Simulation summary

When Ga-doped monoclinic Hf$_{0.5}$Zr$_{0.5}$O$_{2}$ (P21/c) with Ga on 12.5% of cation sites and charge-compensating vacancies on 3.12% of O sites (clamped to the polar phase's (111) plane at +2% biaxial strain, in its own lowest orientation, one quasi-random Hf14Zr14Ga4O62 cell) is calculated with r2SCAN+rVV10 (remark: not checked against measurements; the polar phase is strongly distorted), the energy difference from the polar Pca2_1 film, E − E$_{film}$(Pca2_1) is 1.8 meV per formula unit.
When polar orthorhombic (Pca21) ZrO2 with La on 12.5% of the cation sites and compensating vacancies on 3.12% of the O sites (clamped to the polar phase's (111) plane at 0% biaxial strain, in its own lowest orientation, one quasi-random Zr28La4O62 cell) is calculated with r2SCAN (remark: not checked against measurements; the polar phase is strongly distorted; the best-oriented polar phase is strongly distorted), the energy difference from the polar Pca2_1 film, E − E$_{film}$(Pca2_1) is 0.0 meV per formula unit.
We ran PBEsol on Y-doped polar orthorhombic HfO$_{2}$ (Pca2₁) with Y on 12.5% of cation sites and charge-compensating vacancies on 3.12% of O sites (clamped to the polar phase's (111) plane at 0% biaxial strain, in its own lowest orientation, one quasi-random Hf28Y4O62 cell) (remark: not checked against measurements) and found that its energy difference from the polar Pca2_1 film, E − E$_{film}$(Pca2_1) is 0.0 meV per formula unit.
When polar orthorhombic (Pca21) ZrO2 with Sn on 6.25% of the cation sites (clamped to the polar phase's (111) plane at +2% biaxial strain, in its own lowest orientation, one quasi-random Zr30Sn2O64 cell) is calculated with LDA (remark: not checked against measurements), the energy difference from the polar Pca2_1 film, E − E$_{film}$(Pca2_1) is 0.0 meV per formula unit.